First-principles data

At the ωB97X-D3(BJ) level, gaseous AlMeI2⁺ (doublet, cation of: diiodo(methyl)aluminium) shows a zero-point energy E_ZP of 1.028 eV and a highest normal-mode frequency (harmonic) of 3163 cm^-1. According to ωB97M-V//r²SCAN+rVV10, AlCl3 on the AlN(0001) surface with 3/4 ML NH2 and 1/4 ML NH3 on the top Al atoms (coverage 1.00 × 10¹⁴ cm⁻², molecular state) (remark: not checked against measurements; the slab has an unscreened polarization field; counts from the monomer, though the vapour can be largely dimers) has an energy of adsorption, negative when adsorption is favorable of -2.52 eV. At the r2SCAN meta-GGA level, a Zn atom (with a share of the trapped electrons; neighbours O at 1.96, 2.01 and 2.06 Å; nearest metal Zn at 2.48 Å; 3.6 Å from the defect) at interstitial H (charge -1; as a hydroxyl; nearest metals Zn at 2.4 Å, Zn at 2.5 Å, In at 2.6 Å, Zn at 2.7 Å and In at 2.9 Å) in amorphous In-Zn-O with In:Zn = 1:5 (remark: not checked against measurements; a learned potential made the glass; it may ionize in a larger cell; metals trap two of the electrons, and in HSE06 such forms are almost never as stable as charge +1; without the cell's charged background, about 0.2 eV higher per unit of positive charge; with the core hole its sign may differ) shows an initial-state zinc 1s core-electron binding energy minus its mean value in the film without defects of 0.39 eV and a Zn 1s binding energy shift in the initial-state approximation, relative to the same atom without the defect of 0.25 eV. At the r²SCAN+rVV10 level, HfO2 (Pca2₁) doped with Sn at 6.25% of the cation sublattice (σ = 0, Hf30Sn2O64 SQS (one configuration), lowest path found for P reversal of 32 f.u., no constraint on the path) (remark: not checked against measurements) shows a polarization reversal barrier of 60.8 meV per formula unit. According to CCSD(T)//ωB97X-D3(BJ), the reaction SbCl(g) → Sb(g) + Cl(g) (remark: not checked against measurements) has a BDE(0 K) of 2.98 eV. At the RPBE on rescaled PBEsol geometries level, a free-standing 1.2 nm thick (110) film of CoAl in Pm-3m (6 atomic layers, with 8.9 F atoms/nm² adsorbed in an ordered layer on the top face, 300 K, current along [1-10]) (remark: not checked against measurements) shows a ballistic conductance divided by width (G_b/W) of 5.26 G₀/nm, a Sharvin conductance per unit cross section G_Sh/A of 0.335 ×10¹⁵ S/m², a (G_bal/A)/(G_bal/A)_bulk of 0.799, a relative conductivity σ/σ_bulk (constant-τ approximation, same τ for both) of 0.475 and a ballistic conductance ratio G/G_clean (same crystallographic direction) of 0.815. At the harmonic transition-state theory on RPBE//rev-vdW-DF2 level, the reaction COH* → OH* + C* on Sc/Si-terminated ScSi(010) (axes c < a < b) (remark: the program warned about an electronic state; no saddle, as the path falls straight to the products) shows a lg(k_fwd/s⁻¹) at 200 °C of 12.4, a lg(k_fwd/s⁻¹) at 300 °C of 12.4 and a lg(k_fwd/s⁻¹) at 400 °C of 12.4. According to r2SCAN meta-GGA, an O vacancy holding one H (charge 0; as H on metal; the missing O was bonded to 2 Ga and 1 Zn; nearest metals Ga at 1.7 Å, Ga at 2.1 Å, Zn at 2.2 Å, Ga at 3.1 Å and Ga at 3.3 Å) in amorphous Ga-Zn-O with Ga:Zn = 2:1 (remark: not checked against measurements; a learned potential made the glass; it may ionize in a larger cell; this form is never the stable one in HSE06) has an overall ESR hyperfine broadening from In, Ga and H nuclei (standard deviation σ) of 132.9 mT, a second-moment width √M_2 of the full In, Ga and H ESR hyperfine envelope omitting the nucleus with the largest share of M_2 of 3.1 mT and a participation ratio P of the spin distribution (~170-atom cell, whole cell = 1) of 0.029. At the HSE06 hybrid DFT level, As_Hf in monoclinic HfO2 (spin magnetic moments of 0 and 1 μB in charge states -3 and -4, respectively) (remark: one charge is never the lowest (negative U); the same atoms are lower as another defect; a lower electronic state was found; it has rearranged away from the named sites; one vibration describes it poorly; from an extrapolated curve; such values missed their lab check) shows a S (q = -4, from the q = -3 geometry) of 120. At the ωB97M-V//ωB97X-D3(BJ) level, the gas-phase dissociative electron attachment e⁻ + Si(OMe)3(StBu) → Si(OMe)2(StBu)⁻ + OCH3 (remark: not checked against measurements) shows a minimum energy thermochemically required for the reaction at 0 K of 3.34 eV. According to r²SCAN + defect scattering theory, Al_i in Al3V in #139 (D0₂₂ phase) (remark: not checked against measurements; only the initial slope, as a whole at.% may add far less; may not be converged with the cell's size; a host atom left its site as it relaxed; may not be converged with the k-points) has an orientationally averaged specific residual resistivity (dilute limit) of 147 μΩ cm per at.%, a specific residual resistivity along the a axis (dilute limit) of 152 μΩ cm per at.% and a specific residual resistivity along the c axis (dilute limit) of 137 μΩ cm per at.%. According to r²SCAN+rVV10, (benzene)(1,3-cyclohexadiene)ruthenium adsorbed on α-cristobalite SiO2(101) with 4.9 single silanols per nm² (coverage 0.61 × 10¹⁴ cm⁻², molecular state) has an adsorption-induced deformation energy of the surface of 0.18 eV, an E(adsorbate in adsorbed geometry) − E(relaxed free adsorbate) of 0.04 eV, an interaction energy between the deformed adsorbate and the deformed surface of -1.06 eV and a nonlocal correlation contribution to the adsorption energy (dispersion) of -0.47 eV. At the optB88-vdW//rev-vdW-DF2 level, the reaction Ir(CH3)F5* → IrF5* + CH3* on Al/Ir-terminated IrAl(110) (remark: this method puts whole depositions too far uphill) shows a reaction energy with each species adsorbed separately of -1.29 eV. According to r²SCAN molecular dynamics, the recoil ejection of GeH2 from the surface of Si0.5Ge0.5(100)-(2×1), with one H on each dimer atom, then modified (added HCl: 2.4 per nm²) (kick along the outward normal to the group GeH2 as a whole, which has 2 Ge-Ge bonds to the surface and whose Ge lies 3.11 Å below the highest atom, 1.22 nm² cell at 0 K, one trajectory after a recoil of 5.174 eV) has a sum of the sphere-projected local magnetic moments on the GeH2 at 16.19 fs of 0.00 Bohr magnetons, a sum of the sphere-projected local magnetic moments on the GeH2 at 31.59 fs of 0.00 Bohr magnetons, a sum of the sphere-projected local magnetic moments on the GeH2 at 53.59 fs of 0.00 Bohr magnetons, a sum of the sphere-projected local magnetic moments on the GeH2 at 91.53 fs of 0.00 Bohr magnetons, a sum of the sphere-projected local magnetic moments on the GeH2 at 146.98 fs of 0.00 Bohr magnetons and a sum of the sphere-projected local magnetic moments on the GeH2 at 196.54 fs of 0.00 Bohr magnetons. According to BEEF-vdW on rescaled rev-vdW-DF2 geometries, one Ta-for-Si substitution 0.5 Å deep in tetragonal MoSi2(112) with Si termination (remark: the same calculation in rev-vdW-DF2 missed its lab check on pure metals) has a substitution energy of Ta for Si relative to bulk Ta and bulk Si of 1.21 eV and a segregation energy E_seg with respect to the same type of site at a depth of 4.4 Å (negative if this site is favoured) of -0.39 eV. According to optB88-vdW//rev-vdW-DF2, Co(CO)3(NO) adsorbed on the mixed cobalt/silicon-terminated (100) face of CoSi already covered with 6.8 chlorine atoms per square nanometer (simulation cell of 1.17 nm² in the surface plane) (remark: the same calculation in rev-vdW-DF2 missed its lab check on clean surfaces; the surface itself rearranges; a bond is so stretched that an adsorbate may be little more than its pieces; the layer rearranges into a higher form than its reference, and a lower one may exist) has an E_ad (negative = bound) of -1.45 eV.